When CH₃CH* dissociation to CH₃C* + H* on the CoSi(100) surface exposing both Co and Si is calculated with r2SCAN+rVV10//rev-vdW-DF2 (remark: not checked against measurements; the slab's lower magnetic state isn't used), the reaction energy with each species adsorbed separately is 0.31 eV.
When nitrogen-site arsenic paired with a native gallium interstitial in wurtzite gallium nitride (P6₃mc) (charge +3, atom: As with 5 Ga at 2.29 to 2.46 Å, part of the defect) is calculated with r2SCAN ΔSCF (remark: such values missed their lab check), the As 3d core-level binding energy shift relative to substitutional As on the Ga site in charge state +2 is -3.31 eV, the initial-state term of ΔEB(As 3d) (reference: As on the Ga site, defect charge +2) is -3.25 eV and the final-state screening term in ΔEB(As 3d) relative to As_Ga(q = +2) is -0.06 eV.
We ran DFT (r2SCAN) on Ta_i in amorphous Ta₄N (optimized from starting points in the largest free-volume pockets, avg. over sites) (remark: this method missed its lab check; a learned potential made the glass; other atoms move most in some hops; single hops understate the barrier to diffusion) and found that its single-hop diffusion barrier, easiest hop is 2.39 eV and its solution energy at the easiest hop's saddle against bulk Ta is 2.58 eV.
We ran DFT (PBEsol) on the band of the wag of PH2 bonded to Ge (one mode per cell) at the reacting site after the step PH3(g) → PH2* + H* (at the two atoms of one dimer (bare Ge and bare Ge)) on bare Si(001) slab with the (2×1) reconstruction (A_cell = 2.4 nm²) (remark: not checked against measurements; the product may have lower forms) and found that its IR intensity per cell with the field normal to the surface is 1.5 km/mol.
We ran r2SCAN + Landauer transport on the bcc W(110)/O (7 at./nm²)/fcc Cu(111) stack (bottom layer named first, 14:18 surface-cell coincidence, residual strain ≤ 1.3%, close-packed rows at 6° to those of the preceding crystal) (remark: this method missed its lab check on sharp joins of pure metals; an idealized interface) and found that its ASR (area-specific resistance) is 1.81 fΩ m², its mean reflection coefficient for electrons arriving from the bottom W layer is 56.9 %, its average electron reflection coefficient, incident from the top Cu is 68.9 % and its G/A (Landauer) is 0.3470 ×10¹⁵ S/m².
We ran DFT (r2SCAN) on 3C-SiC (space group F-43m) doped with 1.8×10²¹ cm⁻³ Ga occupying 3.7% of the Si sites (ordered neutral dopants, r2SCAN lattice parameters of the pristine host, site symmetry -43m) (remark: not checked against measurements) and found that its mean nearest-neighbour distance of gallium is 1.991 angstrom, its shift of Ga away from its nominal lattice site is 0.00 angstrom and its mean NN distance dNN of the replaced atom (undoped host) is 1.887 angstrom.
We ran PBEsol on r2SCAN+rVV10 geometries on a zero-bias MIM junction of FE HfO₂(001) (Pca2_1) with W(110) on both sides (6-cation-layer film, bcc-W strained to the film lattice, abrupt monodomain model, polarization referenced to the cubic fluorite phase) (remark: the same calculation in r2SCAN+rVV10 missed its lab check; the film is so thin that its interfaces distort its middle; includes any change in the interface's bonding) and found that its ΔΦB for electrons (P away from electrode − P toward electrode) is -0.24 eV.
We ran rev-vdW-DF2//r2SCAN+rVV10 on the etch step (*O)3Si(OH) + HCl(g) → (*O)3SiCl + H2O(g) (HCl replacing OH) on amorphous SiO₂ surface with an OH density of 4.1 nm⁻² (site with one Si atom initially bonded to four O atoms (1.59, 1.61, 1.64, 1.65 Å), 1.45 nm² surface cell) (remark: not checked against measurements; one patch of a glass that a learned potential made; one site of one small amorphous model; the surface is metastable, as it has a lower form) and found that its adsorption energy of the reactant in the initial state, negative when bound is -0.47 eV, its reaction energy from the separated reactants to the separated products is 0.51 eV, its overall reaction energy at the most favorable site found, separated reactants to separated products is 0.48 eV, its energy change from the separated reactants to the products as adsorbed, desorption not included is 0.31 eV and its ΔE_des of the gaseous product is 0.20 eV.
When aluminum-site carbon in α-alumina (R-3c) (charge +3, spin 1, about C1 symmetry, nucleus: O with 4 Al at 1.88 to 2.05 Å, 2.41 Å from the atom with the most spin) is calculated with r2SCAN on HSE06 geometries, the oxygen-17 quadrupole coupling constant (QCC) is -1.93 MHz and the ∫(ρ↑ − ρ↓) dV over the atom's Voronoi cell is 0.217 electrons.
We ran r2SCAN ΔSCF on r2SCAN+rVV10 geometries on a surface Co atom (bonded to 9 Co, and to 2 C of the adsorbate; 0.1 Å above the adsorbate-free surface's top heavy atom) beside the adsorbed product of the step aniline → NHPh* + H* (aniline dissociates at a bond to H) on clean Co(0001) (coverage = 1.19/nm2) (remark: its lab check passed, but had no case like this; the product may have lower forms; about the mean of a spin-split line) and found that its Co 2p3/2 BE shift from the substrate signal is -0.04 eV, its Co 2p3/2 CLS in the initial-state approximation, relative to the substrate peak is -0.10 eV and its core-hole screening contribution to the Co 2p3/2 BE shift relative to the substrate signal is 0.06 eV.
We ran harmonic transition-state theory on r2SCAN+rVV10//rev-vdW-DF2 on O–Si bond scission of SiO* to O* + Si* over the Si termination of tetragonal MoSi₂(112) (remark: the same calculation in rev-vdW-DF2 missed its lab check on barriers) and found that its log10 of the backward rate constant in site⁻¹ s⁻¹ at 300 °C and unit coverages is 4.9 and its log10 γ at 300 °C, γ = reaction probability per gas-surface collision is 0.0.
We ran transition-state theory on ωB97M(2)//PBE0-D3(BJ) on the gas-phase reaction InH2(SiMe3) → InH + SiHMe3 (remark: not checked against measurements) and found that its log10 k∞ (s⁻¹) at 200 °C is -2.4, its log10 k∞ (s⁻¹) at 300 °C is 0.2 and its log10 k∞ (s⁻¹) at 400 °C is 1.9.
When the ion-pair process e⁻ + Te(CF₃)Cl → [TeCl]⁻ + [CF₃]⁺ + e⁻ (gas phase) is calculated with CCSD(T)//ωB97X-D3(BJ) (remark: not checked against measurements), the thermochemical onset at 0 K is 8.78 eV.
When adsorbed CH₃CHCH₂ on Al/Co-terminated CoAl(110) is calculated with r2SCAN+rVV10//rev-vdW-DF2 (remark: the same calculation in rev-vdW-DF2 missed its lab check on binding energies; the slab's lower magnetic state isn't used), the harmonic free energy of adsorption at 10 Pa and 200 °C is -0.35 eV, the harmonic free energy of adsorption at 10 Pa and 300 °C is -0.08 eV and the harmonic free energy of adsorption at 10 Pa and 400 °C is 0.19 eV.
When a free-standing (100) film of 8 cation layers cut from tetragonal (P42/nmc) Hf0.5Zr0.5O2 (indexed on a 3.6 × 3.6 × 5.2 Å cell, Hf and Zr in alternate planes, with 1 H2O taken up on each face per 37 Å² cell) is calculated with r2SCAN+rVV10 (remark: the same calculation in HSE06 missed its lab check; it may have no barrier to the lower form; sensitive to the arrangement of H; only metastable; the k-mesh can miss a band edge), the depth of the bulk valence band maximum below the higher of the two surface vacuum levels is 7.89 eV and the ionization energy from the bulk VBM at the surface with the lower vacuum level is 6.84 eV.
When a Ga atom (bonded to 4 O at 1.82 to 1.91 Å) in low-density a-InGaZnO₄ (ρ = 5.53 g/cm³) (quenched sample no. 2, free of defects) is calculated with DFT (r2SCAN) (remark: such values missed their lab check; a learned potential made the glass), the C_Q (e²qQ/h) of ⁷¹Ga is -16.6 MHz and the quadrupolar asymmetry is 0.49.
We ran harmonic transition-state theory on r2SCAN+rVV10//rev-vdW-DF2 on CH₃(a) → CH₂(a) + H(a) on the Ir(111) facet (remark: the same calculation in rev-vdW-DF2 missed its lab check on barriers) and found that its log10(k1/s⁻¹), forward step, T = 200 °C is 10.5, its log10(k1/s⁻¹), forward step, T = 300 °C is 10.7, its log10(k1/s⁻¹), forward step, T = 400 °C is 10.9 and its log10 of the backward rate constant in site⁻¹ s⁻¹ at 300 °C and unit coverages is 9.1.
When the reaction Ru(PhEt)(Et-chd) → Ru(PhEt)* + Et-chd* (Ru(PhEt)(Et-chd) = (1-ethyl-1,4-cyclohexadiene)(ethylbenzene)ruthenium) at a full inhibitor layer of butylphosphonic acid (bound by BuPO3H2 → PC4H10O3* + ½ H2; 5.6 per nm²) on TiN (100), bare (in-plane cell area 1.78 nm², pressure of the gas 10 Pa) is calculated with transition-state theory on rev-vdW-DF2//r2SCAN+rVV10 (remark: not checked against measurements; a structure isn't fully relaxed; a surface atom is drawn up, over an unknown barrier; from a constrained structure, not a true saddle; its electronic state is in doubt; the final products' energy is unknown; with estimated vibrations), the log10 of net reaction events per site per second at 150 °C, disregarding competing reactions is -130.2, the log10 of net reaction events per site per second at 250 °C, disregarding competing reactions is -105.6 and the log10 of net reaction events per site per second at 350 °C, disregarding competing reactions is -88.8.
When the reaction SiCl* → Cl* + Si* on Ni-terminated δ-Ni2Si(100) (axes b < a < c) is calculated with optB88-vdW//rev-vdW-DF2 (remark: not checked against measurements; the surface itself rearranges), the reaction energy with each species adsorbed separately is -0.17 eV.
When a C atom (bonded to O and 3 C; C-O 1.41 Å, C-C 1.53 to 1.56 Å) of gaseous bis(1-dimethylamino-2-methyl-2-propoxo)germanium (Ge(dmamp)2) (isolated molecule) is calculated with RPBE ΔSCF on r2SCAN+rVV10 geometries, the C 1s binding energy (referenced to the vacuum level, calibrated to one measured line) is 291.17 eV and the C 1s CLS relative to C coordinated to 4 H in an isolated CH₄ molecule is 0.33 eV.
When an O atom (bonded to 3 In and 1 Ga; to 2 In and 1 Ga without the defect; 3.73 Å from the defect) at interstitial H (charge -1; as H on metal; nearest metals Zn at 1.6 Å, Ga at 1.8 Å, In at 3.0 Å, Zn at 3.5 Å and In at 3.5 Å) in a-InGaZnO (In:Ga:Zn = 2:1:2) is calculated with LAK on r2SCAN geometries (remark: such values missed their lab check; a learned potential made the glass; usually not the lowest form at this charge; includes a lasting rearrangement of the glass), the C_Q (e²qQ/h) of ¹⁷O is 3.94 MHz.
When the gas-phase dissociative electron attachment e⁻ + BMe(OEt) → B(OEt)⁻ (as loosely held pieces) + CH3 is calculated with ωB97M-V//ωB97X-D3(BJ) (remark: not checked against measurements), the thermochemical onset at 0 K is 1.49 eV.
When the reaction N-H* + HfCl4 → N-HfCl3* + HCl at a full inhibitor layer of 1,2,4-triazole (bound by triazole + NH2* → C2H2N3* + NH3; 3.4 per nm²) on a-Si₃N₄ with 4.3 NH₂/nm² and 4.3 NH/nm² (slab cell with a surface area of 1.16 nm²) is calculated with r2SCAN+rVV10 (remark: one patch of a glass that a learned potential made; the slab has a lower form), the atoms-in-molecules (AIM) charge of the reacting N atom at the transition state is -2.15 e, the atoms-in-molecules (AIM) charge of the reacting H atom at the transition state is 0.37 e, the atoms-in-molecules (AIM) charge of the reacting Hf atom at the transition state is 2.48 e and the atoms-in-molecules (AIM) charge of the reacting Cl atom at the transition state is -0.44 e.
When an isolated system of one neutral aluminum atom and one neutral cobalt atom (Φ = V/VC, with VC the bare-nucleus Coulomb repulsion, lowest electronic state found) is calculated with scalar-relativistic r2SCAN (remark: not checked against measurements; r2SCAN's free Co atom has a configuration that isn't the lowest in CCSD(T)), the Coulomb screening function at an internuclear distance of 1.4 Å is 0.00203, the Coulomb screening function at an internuclear distance of 1.5 Å is 0.00116, the Coulomb screening function at an internuclear distance of 1.6 Å is 0.000526, the Coulomb screening function at an internuclear distance of 1.8 Å is -0.000263 and the Coulomb screening function at an internuclear distance of 2 Å is -0.000646.